First-principles data

Formula & System & Theory & Remark & W(6s) character of the hole left by vertical ionisation [%] & W(5d) character of the hole left by vertical ionisation [%] & √⟨r²⟩ of the orbital emptied upon vertical ionization [angstrom] \\
\hline
gaseous WFCl & name: chlorofluorotungsten & ωB97M-V//ωB97X-D3(BJ) & a ground state's spin is unsure & 60 & 38 & 1.6 \\
gaseous W(OH)2 & name: dihydroxotungsten & ωB97M-V//ωB97X-D3(BJ) & a ground state's spin is unsure & 65 & 34 & 1.7 \\